NH2/NH-terminated β-Si3N4(0001) (6.0 NH2/nm², 6.0 NH/nm²), etch step (*N)2(*NH)SiF + HCl(g) + NH3(g) → (*N)2SiClF···*NH2 + NH3(g) (HCl adding across the Si-N back bond (to *NH), with NH3 as the proton's relay), 1.50 nm² cell by HSE06-D3(BJ)//r2SCAN+rVV10 with a CCSD(T) cluster correction (remark: not checked against measurements) => reaction energy (from the separated reactants to the separated products) 0.91 eV, reaction energy (from the separated reactants to the adsorbed products, before desorption) 0.52 eV, desorption energy of the gaseous product 0.40 eV
reaction Nb(N(CH3)2)5* + H* → Nb(N(CH3)2)4* + HN(CH3)2* on Si-terminated NbSi2(10-12) by harmonic transition-state theory on rev-vdW-DF2 (remark: this method missed its lab check on barriers; the saddle is only one stage's, and another may be higher; DFT didn't follow the whole path) => log10 of the forward rate constant in s⁻¹ (200 °C, per site at unit coverages) 7.2, log10 of the forward rate constant in s⁻¹ (300 °C, per site at unit coverages) 8.1, log10 of the forward rate constant in s⁻¹ (400 °C, per site at unit coverages) 8.8, log10 of the backward rate constant in s⁻¹ (300 °C, per site at unit coverages) -2.9
a single S adatom on Mo(110) by PBEsol (remark: not checked against measurements) => adsorption energy from the free atom (negative if bound) -6.652 eV
the gas-phase dissociative ionization e⁻ + CH3CHFCH3 → CH3CHF⁺ + CH3 + 2 e⁻, parent molecule: 2-fluoropropane by PBE0-D3(BJ)//ωB97X-D3(BJ) => thermochemical threshold energy at 0 K 11.66 eV
non-crystalline In–Ga–Zn oxide with [In]:[Ga]:[Zn] = 3:2:1, O atom (bonded to 2 In and 2 Ga; 3.06 Å from the defect) at interstitial H (charge +1; as a hydroxyl; nearest metals In at 2.4 Å, In at 2.6 Å, Ga at 2.6 Å, Ga at 2.6 Å and Zn at 2.7 Å) by HSE06 on r2SCAN geometries (remark: such values missed their lab check; a learned potential made the glass) => quadrupole coupling C_Q of ¹⁷O 3.51 MHz
adsorbate-free Cu(111) surface, ordered monolayer of the thiol C12H26S (R-SH → RS* + ½ H2, R = dodecyl), 4.55 molecules per nm², 1 per cell by BEEF-vdW on rev-vdW-DF2 geometries (remark: not checked against measurements; without the metal adatoms that real thiolates bind) => reaction energy per molecule (from the uncoated surface and the gas, negative if favourable) -1.48 eV
SiHCl3···N2H4 precursor complex on the gas-phase protolysis pathway to SiHCl2NHNH2 + HCl, singlet by ωB97M-V//ωB97X-D3(BJ) (remark: not checked against measurements) => enthalpy at 298 K relative to the separated reactants -26.9 kJ/mol
solid ZrBr4, molecular crystal, space group Pa-3, 8 formula units per primitive cell, hypothetical packing copied from the Ti analogue by r2SCAN-D4//rev-vdW-DF2 (remark: the same calculation in rev-vdW-DF2 missed its lab check on differences between like compounds; melting and decomposition are ignored; may be wrong, to judge by measurements; the real compound may be bridged, and far less volatile) => log10 of the vapor pressure in Pa (-50 °C) 2.2, log10 of the vapor pressure in Pa (0 °C) 4.2, log10 of the vapor pressure in Pa (25 °C) 5.0, log10 of the vapor pressure in Pa (50 °C) 5.7, sublimation temperature at a vapor pressure of 1 Torr 223 K
6-atom copper nucleus on the clean RuO2(110) surface, unreacted with the surface by PBEsol (remark: the same calculation in r2SCAN+rVV10 missed its lab check; the slab's magnetism may be an artefact) => energy of the heaped or upright form less the flat-lying form 0.01 eV
octafluorocyclobutane adsorbed on bare Co(0001), coverage 1.19 per nm², intact by r2SCAN+rVV10 => shortest nonbonded distance from adsorbate F to surface Co 3.08 Å
oxygen vacancy (V_O) close to the interface between amorphous SiO2 and amorphous InGaZnO4, 0.7 Å into the amorphous InGaZnO4 from interface 2, at a site bonded to 1 In + 1 Si + 1 Zn by TASK (remark: one site in one model; shallow levels aren't counted; a lower structure may be missing) => stable charge across the gap of amorphous InGaZnO4 2 e
clean AlN(10-10), C atom (bonded to H and 2 C; one of 3 alike) of intact adsorbed RuCp2, coverage 1.08 per nm² by HSE06 ΔSCF on r2SCAN+rVV10 geometries (remark: not checked against measurements; partly dissociated, with a bond stretched by over 18%) => core-level C 1s binding-energy shift (relative to C bonded to H, 2 C and Ru in gaseous RuCp2) -0.48 eV
O segregated at the Σ3 (112)[1-10] symmetric tilt grain boundary in fcc Ir, one solute atom per 0.72 nm² by r²SCAN (remark: not checked against measurements) => free-surface segregation energy from a substitutional site in bulk Ir (negative if bound) (solute at its most stable site on either fracture surface) -4.44 eV
aqueous cleavage of the Si-O bond of Si(OPO(OH)2)(OSiH3)2-OSiH3 (a cluster model of SiO2) by HF2⁻, 3 further explicit waters, etchant at 1 mol/L, associative path by ωB97M-V/SMD//B3LYP-D4 (remark: this method missed its lab check; the change with temperature is unreliable) => Gibbs energy barrier at 80 °C (largest rise from the reactants or any minimum reached first) 28.7 kJ/mol, log10 of the Eyring rate per bond in s⁻¹ (80 °C, 1 mol/L of etchant) 8.6
InGaZnO4 in the amorphous state, O atom (bonded to 2 In, 1 Ga and 1 Zn; 2.93 Å from the defect) at an O vacancy holding one H (charge -1; as H on metal; the missing O was bonded to 1 In, 1 Ga and 1 Zn; nearest metals Zn at 2.0 Å, In at 2.1 Å, Ga at 2.2 Å, Ga at 2.6 Å and Ga at 2.9 Å) by r²SCAN (remark: such values missed their lab check; a learned potential made the glass; it may ionize in a larger cell; metals trap two of the electrons, and in HSE06 such forms are almost never as stable as charge +1; the sign means little, as η is near 1) => quadrupole coupling C_Q of ¹⁷O -2.59 MHz, field-gradient asymmetry η 0.90
Hf0.5Zr0.5O2:Sb (12.5 cat%) in the monoclinic P21/c phase with compensating V_O on 3.12% of sites, stress-free, one quasi-random Hf14Zr14Sb4O62 cell by r2SCAN+rVV10 => mean Bader charge of Sb 1.99 e, mean Bader charge of Hf 2.72 e, mean Bader charge of Zr 2.68 e, mean Bader charge of O -1.35 e
gas-phase dissociation Ta(NtBu)(NEtMe)2 → Ta(NtBu)(NEtMe) + NEtMe by PBE0-D3(BJ)//ωB97X-D3(BJ) (remark: not checked against measurements) => bond dissociation energy at 0 K 3.91 eV
α-In2Se3 vdW bilayer stacked AbBcA BaCcB with fourfold coordination in the two outer cation planes, at -1% biaxial strain, sites lettered from the bottom, anions in capitals by HSE06 on r2SCAN+rVV10 geometries (remark: not checked against measurements; a layer's own planes slip at some shifts, so it may keep its form only by symmetry) => mean electrostatic potential at the upper layer's atoms minus the lower's 12.7 mV
V2B3 (Cmcm), r2SCAN structure, axes c < a < b by PBEsol => ballistic conductance per area (across the (001) plane) 0.879 ×10¹⁵ S/m², ballistic conductance per area (across the (100) plane) 0.740 ×10¹⁵ S/m², ballistic conductance per area (across the (010) plane) 0.612 ×10¹⁵ S/m², ballistic conductance per area (across the (110) plane) 0.737 ×10¹⁵ S/m², ballistic conductance per area (across the (101) plane) 0.775 ×10¹⁵ S/m², ballistic conductance per area (across the (011) plane) 0.874 ×10¹⁵ S/m²
H-capped silicon (100)-(2×1) surface, one H on each atom of the dimers, reaction Si-H* + SiHCl3 → Si-SiHCl2* + HCl, 1.18 nm² cell, gas at 10 Pa by transition-state theory on HSE06-D3(BJ)//r2SCAN+rVV10 (remark: r2SCAN+rVV10 missed its lab check on sticking probabilities; with estimated vibrations) => log10 of the rate constant of the reaction from the adsorbed state in s⁻¹ (250 °C) -5.4
amorphous In-Ga-Zn oxide (In:Ga:Zn = 1:3:2), In atom (bonded to 5 O; 3.14 Å from the defect) at interstitial H (charge -1; as a hydroxyl; nearest metals Ga at 2.4 Å, Zn at 2.7 Å, Ga at 2.9 Å, In at 3.1 Å and In at 3.2 Å) by r²SCAN (remark: such values missed their lab check, which had only other elements; a learned potential made the glass; metals trap two of the electrons, and in HSE06 such forms are almost never as stable as charge +1; includes a lasting rearrangement of the glass) => quadrupole coupling C_Q of ¹¹⁵In -284 MHz, field-gradient asymmetry η 0.76
amorphous SiO2 network averaging 1/6 OH group per Si atom (model stoichiometry Si36O75H6), one H2 molecule, at one cell's bottleneck, in a ring of 11 Si and 11 O atoms, centred 2.32 Å from the nearest atom of the undisturbed glass, closest contact H to O 2.25 Å by PBE0-D3(BJ) on r2SCAN+rVV10 geometries (remark: not checked against measurements; the glass is a bond-switching model) => barrier to permeation (highest point of the easiest path through the glass, relative to the free gas) 0.19 eV, barrier to diffusion (highest point of the easiest path through the glass, relative to the lowest site) 0.34 eV
2H-stacked WS2 (P63/mmc) in which phosphorus substitutes for 1.56% of the sulfur atoms (impurity density 5.7×10²⁰ cm⁻³), bulk layered crystal, periodic array of neutral dopants, at the undoped r2SCAN+rVV10 lattice, no spin-orbit coupling by r2SCAN on r2SCAN+rVV10 geometries (remark: the same calculation in HSE06 missed its lab check) => optical effective mass (undoped host with as many holes in rigid bands) 0.765 m_e, unscreened plasma energy (undoped host with as many holes in rigid bands) 1.02 eV
acetic acid adsorbed on bare monoclinic HfO2(-111), coverage 0.76 per nm², intact by RPA@PBEsol//r2SCAN+rVV10 (remark: not checked against measurements; at best metastable, as a reacted form is lower in r2SCAN+rVV10) => adsorption energy (negative if bound) -1.52 eV